DFT results

crystal; symmetry; functional; result
monoclinic La3CoPd; #14; DFT (r2SCAN); "plasma energy 1.82 eV; Fermi velocity v_F (rms) 2.06 ×10⁵ m/s; ρλ 32.7 ×10⁻¹⁶ Ω m²; lowest Drude plasma frequency 1.63 eV; maximum Drude plasma frequency 1.99 eV; product of bulk resistivity and mean free path (ρ_0λ) along the optimal axis 28.2 ×10⁻¹⁶ Ω m²"
Rh3PdB2; C2/m; DFT (r2SCAN); "plasma energy 3.86 eV; Fermi velocity v_F (rms) 3.42 ×10⁵ m/s; ρλ 12.3 ×10⁻¹⁶ Ω m²; lowest Drude plasma frequency 3.49 eV; maximum Drude plasma frequency 4.18 eV; product of bulk resistivity and mean free path (ρ_0λ) along the optimal axis 11.0 ×10⁻¹⁶ Ω m²"
monoclinic V6W3Ru; #11; DFT (r2SCAN); "plasma energy 5.00 eV; Fermi velocity v_F (rms) 4.78 ×10⁵ m/s; ρλ 10.3 ×10⁻¹⁶ Ω m²; lowest Drude plasma frequency 4.79 eV; maximum Drude plasma frequency 5.32 eV; product of bulk resistivity and mean free path (ρ_0λ) along the optimal axis 9.21 ×10⁻¹⁶ Ω m²"
cubic ZnZr2Se4; #227; DFT (r2SCAN); "plasma energy 2.77 eV; Fermi velocity v_F (rms) 3.32 ×10⁵ m/s; ρλ 23.3 ×10⁻¹⁶ Ω m²"
tetragonal Hf5MoZn4; #123; DFT (r2SCAN); "plasma energy 3.12 eV; Fermi velocity v_F (rms) 4.03 ×10⁵ m/s; ρλ 21.6 ×10⁻¹⁶ Ω m²; lowest Drude plasma frequency 1.78 eV; maximum Drude plasma frequency 3.61 eV; product of bulk resistivity and mean free path (ρ_0λ) along the optimal axis 16.3 ×10⁻¹⁶ Ω m²"
orthorhombic Sc3Hf2Al3; #71; DFT (r2SCAN); "plasma energy 3.10 eV; Fermi velocity v_F (rms) 3.72 ×10⁵ m/s; ρλ 19.9 ×10⁻¹⁶ Ω m²; lowest Drude plasma frequency 1.20 eV; maximum Drude plasma frequency 3.81 eV; product of bulk resistivity and mean free path (ρ_0λ) along the optimal axis 12.5 ×10⁻¹⁶ Ω m²"
monoclinic La4TcCl5; #12; r2SCAN+rVV10; "plasma energy 1.03 eV; Fermi velocity v_F (rms) 1.92 ×10⁵ m/s; ρλ 99.0 ×10⁻¹⁶ Ω m²; lowest Drude plasma frequency 0.25 eV; maximum Drude plasma frequency 1.66 eV; product of bulk resistivity and mean free path (ρ_0λ) along the optimal axis 39.9 ×10⁻¹⁶ Ω m²"
tetragonal Pd12In3Sn; #123; DFT (r2SCAN); "plasma energy 4.22 eV; Fermi velocity v_F (rms) 3.91 ×10⁵ m/s; ρλ 12.7 ×10⁻¹⁶ Ω m²; lowest Drude plasma frequency 3.89 eV; maximum Drude plasma frequency 4.38 eV; product of bulk resistivity and mean free path (ρ_0λ) along the optimal axis 12.2 ×10⁻¹⁶ Ω m²"
Ni4GaGe; Pmc21; DFT (r2SCAN); "plasma energy 2.92 eV; Fermi velocity v_F (rms) 3.18 ×10⁵ m/s; ρλ 19.7 ×10⁻¹⁶ Ω m²; lowest Drude plasma frequency 2.40 eV; maximum Drude plasma frequency 3.66 eV; product of bulk resistivity and mean free path (ρ_0λ) along the optimal axis 12.9 ×10⁻¹⁶ Ω m²"
monoclinic Y4Pt5Zn; #12; DFT (r2SCAN); "plasma energy 3.38 eV; Fermi velocity v_F (rms) 4.38 ×10⁵ m/s; ρλ 21.4 ×10⁻¹⁶ Ω m²; lowest Drude plasma frequency 2.59 eV; maximum Drude plasma frequency 3.91 eV; product of bulk resistivity and mean free path (ρ_0λ) along the optimal axis 17.5 ×10⁻¹⁶ Ω m²"
trigonal ordered Ba0.5Ca0.5AuP; #164; DFT (r2SCAN); "plasma energy 1.05 eV; Fermi velocity v_F (rms) 3.43 ×10⁵ m/s; ρλ 180 ×10⁻¹⁶ Ω m²; lowest Drude plasma frequency 0.63 eV; maximum Drude plasma frequency 1.21 eV; product of bulk resistivity and mean free path (ρ_0λ) along the optimal axis 150 ×10⁻¹⁶ Ω m²"
orthorhombic Pt3Cu4; #44; DFT (r2SCAN); "plasma energy 5.10 eV; Fermi velocity v_F (rms) 4.78 ×10⁵ m/s; ρλ 10.3 ×10⁻¹⁶ Ω m²; lowest Drude plasma frequency 3.50 eV; maximum Drude plasma frequency 6.39 eV; product of bulk resistivity and mean free path (ρ_0λ) along the optimal axis 6.38 ×10⁻¹⁶ Ω m²"